First-principles data

At the r2SCAN + spin-orbit coupling level, holes in chalcopyrite CuGaTe2 (remark: The undoped crystal's own electrons and holes change the coefficient by 10 μV/K or more up to 10¹⁹ per cm³ at 900 K, and the second set's often at heavier doping and lower temperature too. Those values hang on the gap, and on giving electrons and holes the same relaxation time. r2SCAN usually makes a gap too narrow. HSE06 gives these bands a gap of 1.18 eV) shows a Seebeck coefficient at 900 K and a carrier concentration of 1e+18 cm⁻³ of 142 μV/K, a Seebeck coefficient at 900 K and a carrier concentration of 1e+19 cm⁻³ of 389 μV/K, a Seebeck coefficient at 900 K and a carrier concentration of 1e+20 cm⁻³ of 219 μV/K and a Seebeck coefficient at 900 K and a carrier concentration of 1e+21 cm⁻³ of 96 μV/K.
At the r2SCAN + spin-orbit coupling level, n-type conduction in gallium telluride (GaTe) [R-3m, No. 166] (remark: The undoped crystal's own electrons and holes change the coefficient by 10 μV/K or more up to 10¹⁸ per cm³ at 600 K and up to 10¹⁹ at 900 K, and the second set's often at heavier doping and lower temperature too. Those values hang on the gap, and on giving electrons and holes the same relaxation time. r2SCAN usually makes a gap too narrow. HSE06 gives these bands a gap of 0.70 eV) shows a Seebeck coefficient at 900 K and a carrier concentration of 1e+18 cm⁻³ of -102 μV/K, a Seebeck coefficient at 900 K and a carrier concentration of 1e+19 cm⁻³ of -277 μV/K and a Seebeck coefficient at 900 K and a carrier concentration of 1e+20 cm⁻³ of -183 μV/K.
According to r2SCAN + spin-orbit coupling, n-type conduction in lithium zirconium fluoride (Li2ZrF6) [C2/c, No. 15] (remark: The electrons are so heavy that they may hop rather than move in bands, which the calculation assumes) has a Seebeck coefficient at 900 K and a carrier concentration of 1e+18 cm⁻³ of -829 μV/K, a Seebeck coefficient at 900 K and a carrier concentration of 1e+19 cm⁻³ of -631 μV/K, a Seebeck coefficient at 900 K and a carrier concentration of 1e+20 cm⁻³ of -432 μV/K and a Seebeck coefficient at 900 K and a carrier concentration of 1e+21 cm⁻³ of -231 μV/K.
According to r2SCAN + spin-orbit coupling, n-type conduction in Zr2TiNi3PdAs4 [Pm, No. 6] (remark: The undoped crystal's own electrons and holes change the coefficient by 10 μV/K or more up to 10²¹ per cm³ at 300 K, up to 10²¹ at 600 K and up to 10²¹ at 900 K, and the second set's often at heavier doping and lower temperature too. Those values hang on the overlap, and on giving electrons and holes the same relaxation time. r2SCAN can close a real gap. HSE06 gives these bands no gap) has a Seebeck coefficient at 900 K and a carrier concentration of 1e+18 cm⁻³ of -13 μV/K, a Seebeck coefficient at 900 K and a carrier concentration of 1e+19 cm⁻³ of -14 μV/K, a Seebeck coefficient at 900 K and a carrier concentration of 1e+20 cm⁻³ of -17 μV/K and a Seebeck coefficient at 900 K and a carrier concentration of 1e+21 cm⁻³ of -46 μV/K.